{"formula": "Al3 In1 Sb4", "sg": "No. 215", "case": "temperature: 300", "xc": "r2SCAN+rVV10", "lattice thermal conductivity along c at 300 K by the Boltzmann equation in r2SCAN [W/(m K)]": 20.92}
{"formula": "WO2 (tungsten(IV) oxide)", "sg": "No. 194", "case": "temperature: 300", "xc": "r2SCAN+rVV10", "lattice thermal conductivity along c at 300 K by the Boltzmann equation in r2SCAN [W/(m K)]": 2.68, "rise in the lattice thermal conductivity in r2SCAN with dispersion forces at 300 K with one isotope of each element [%]": 7.3}
{"formula": "ZnInNS", "sg": "R3m", "case": "temperature: 300, grain: 20", "xc": "r2SCAN+rVV10", "lattice thermal conductivity along c at 300 K by the Boltzmann equation in r2SCAN [W/(m K)]": 18.46}
{"formula": "Lu6 O12 Te1", "sg": "No. 148", "case": "temperature: 300", "xc": "r2SCAN meta-GGA", "lattice thermal conductivity along c at 300 K by the Boltzmann equation in r2SCAN [W/(m K)]": 6.38}
{"formula": "Al1 As4 Cu1 Si2", "sg": "No. 82", "case": "temperature: 300", "xc": "r2SCAN meta-GGA", "lattice thermal conductivity along c at 300 K by the Boltzmann equation in r2SCAN [W/(m K)]": 30.19}
{"formula": "HgCd3Se4", "sg": "Pmn21", "case": "temperature: 300", "xc": "r2SCAN+rVV10", "lattice thermal conductivity along c at 300 K by the Boltzmann equation in r2SCAN [W/(m K)]": 1.23}
{"formula": "Al1 Cl1 S1", "sg": "No. 198", "case": "temperature: 300", "xc": "r2SCAN meta-GGA", "lattice thermal conductivity along c at 300 K by the Boltzmann equation in r2SCAN [W/(m K)]": 0.54}
{"formula": "Be3 Se4 Zn1", "sg": "No. 121", "case": "temperature: 300", "xc": "r2SCAN meta-GGA", "lattice thermal conductivity along c at 300 K by the Boltzmann equation in r2SCAN [W/(m K)]": 25.40}
{"formula": "calcite-type AlBO3", "sg": "R-3c", "case": "temperature: 300", "xc": "r2SCAN meta-GGA", "lattice thermal conductivity along c at 300 K by the Boltzmann equation in r2SCAN [W/(m K)]": 42.53}
{"formula": "Hf1 O3 S1 Zr1", "sg": "No. 14", "case": "temperature: 300", "xc": "r2SCAN meta-GGA", "lattice thermal conductivity along c at 300 K by the Boltzmann equation in r2SCAN [W/(m K)]": 6.15}
{"formula": "Ba5 O12 Sr1 Te2", "sg": "No. 88", "case": "temperature: 300", "xc": "r2SCAN+rVV10", "lattice thermal conductivity along c at 300 K by the Boltzmann equation in r2SCAN [W/(m K)]": 0.62}
{"formula": "HgIn2Se4", "sg": "P-42m", "case": "temperature: 300", "xc": "r2SCAN+rVV10", "lattice thermal conductivity along c at 300 K by the Boltzmann equation in r2SCAN [W/(m K)]": 1.48}